Formula & Symmetry & Case & Functional & Remark & Result \\
\hline
intermetallic MoPd2(100) slab & Cmcm, #63 & d_slab = 4.1 Å & DFT-r2SCAN & - & density of states within about 0.2 eV of the Fermi level 1.248 states/eV per atom \\
intermetallic Zr4Ag3(100) slab & I4/mmm, #139 & d_slab = 6.7 Å & r2SCAN+SOC & - & density of states within about 0.2 eV of the Fermi level 0.984 states/eV per atom \\
intermetallic V3Mo8(100) slab & C2/m, #12 & d_slab = 14.1 Å & DFT-PBEsol & - & density of states within about 0.2 eV of the Fermi level 0.779 states/eV per atom \\
intermetallic TaAuAl & P4/nmm, #129 & - & TASK & - & density of states within about 0.2 eV of the Fermi level 0.400 states/eV per atom \\
intermetallic TaPt2 & Immm, #71 & - & r2SCAN+SOC & - & density of states within about 0.2 eV of the Fermi level 0.510 states/eV per atom; mean Fermi velocity 6.009 10⁵ m/s \\
intermetallic ZrCo2Al & Fm-3m, #225 & - & DFT-r2SCAN & - & density of states within about 0.2 eV of the Fermi level 0.326 states/eV per atom; mean Fermi velocity 4.345 10⁵ m/s; spin polarisation near the Fermi level 96.73 %; largest spin moment on one atom 0.794 μB \\
intermetallic CoNi2Ga3(101) slab & P4/mmm, #123 & d_slab = 10.7 Å & DFT-r2SCAN & - & density of states within about 0.2 eV of the Fermi level 0.514 states/eV per atom \\
Sc5ZrIn4 & P4/mmm & - & MS1 & - & density of states within about 0.2 eV of the Fermi level 0.759 states/eV per atom \\
intermetallic Hf2FeIn & P4/mmm, #123 & - & DFT-HSE06 & - & density of states within about 0.2 eV of the Fermi level 0.490 states/eV per atom \\
TaPt2Si3 (tantalum platinum silicide) & - & film with its surfaces parallel to the (010) planes, thickness t ≈ 9 Å (ordered-cell indices), Ti substitution at the outermost Ta sites & DFT-r2SCAN & - & density of states within about 0.2 eV of the Fermi level 0.463 states/eV per atom \\
Rb4NiO4 & C2/m & - & DFT-PBEsol & - & density of states within about 0.2 eV of the Fermi level 0.943 states/eV per atom; spin polarisation near the Fermi level -99.52 %; shear modulus (Hill average) 15.01 GPa; Young's modulus (Hill average) 38.47 GPa; largest spin moment on one atom 0.900 μB; Poisson's ratio (Hill average) 0.281 \\
intermetallic CuZnBi & F-43m, #216 & - & DFT-HSE06 & - & density of states within about 0.2 eV of the Fermi level 0.267 states/eV per atom; mean Fermi velocity 11.60 10⁵ m/s \\
intermetallic Sc3Ru2Al(110) slab & P4/mmm, #123 & d_slab = 9.1 Å & SOGGA & doubtful & density of states within about 0.2 eV of the Fermi level 0.765 states/eV per atom \\
intermetallic Ti8Nb(110) slab & I4/mmm, #139 & d_slab = 12.3 Å & DFT-r2SCAN & - & density of states within about 0.2 eV of the Fermi level 1.854 states/eV per atom \\
intermetallic Rh3Ni(110) slab & Pmmm, #47 & d_slab = 4.3 Å & DFT (LDA) & - & density of states within about 0.2 eV of the Fermi level 2.037 states/eV per atom \\
VSnS2Se2 & P2/m & - & DFT (LDA) & - & density of states within about 0.2 eV of the Fermi level 0.614 states/eV per atom; spin polarisation near the Fermi level 11.44 %; largest spin moment on one atom 0.335 μB \\